compound, symmetry, case, functional, remark, result
hexagonal GaN, -, "hydrogen at an interstitial site, net magnetization 1 μB (q = 0), 0 μB (q = -1)", HISS + one-dimensional multiphonon theory with HSE06 coupling, "one charge is never the lowest (negative U); such values missed their lab check badly, and real capture can be far faster", "direct multiphonon electron capture cross-section at room temperature, charge state 0 2.5e-14 cm²"
diamond cubic Si, "Fd-3m, no. 227", "germanium at an interstitial site, total magnetic moment 1 μB for q = +1 and 0 μB for q = 0, metastable configuration at q = 0", DD-r2SCAN + one-dimensional multiphonon theory with HSE06 coupling, "one charge is never the lowest (negative U); the carrier changes its orbital on the way; one vibration describes it poorly; from an extrapolated curve; near or past the s-wave limit, so it only shows fast capture; such values missed their lab check badly, and real capture can be far faster", "direct multiphonon electron capture cross-section at room temperature, charge state +1 3.2e-13 cm²"
baddeleyite-type HfO2, -, "arsenic atom occupying an oxygen lattice site, O site with Hf coordination number 4 and average bond distance 2.20 Å, supercell moment 0 μB for charge +3, 1 μB for charge +2, metastable atomic arrangement for charge +2", r2SCAN + one-dimensional multiphonon theory with HSE06 coupling, "it has rearranged away from the named sites; one charge is never the lowest (negative U); from an extrapolated curve; near or past the s-wave limit, so it only shows fast capture; such values missed their lab check badly, and real capture can be far faster", "direct multiphonon electron capture cross-section at room temperature, charge state +3 1.7e-13 cm²"
4H-SiC, "P63mc, no. 186", "osmium atom occupying a silicon lattice site, cubic-like Si lattice site (k), N↑ − N↓ = 1 at charge +1 and 0 at charge 0 (moments in μB), local-minimum but not lowest-energy structure at charge 0", DD-r2SCAN + one-dimensional multiphonon theory with HSE06 coupling, "from an extrapolated curve; other routes probably dominate; such values missed their lab check badly, and real capture can be far faster", "σp (direct multiphonon, 300 K, q = 0) 2.7e-21 cm²"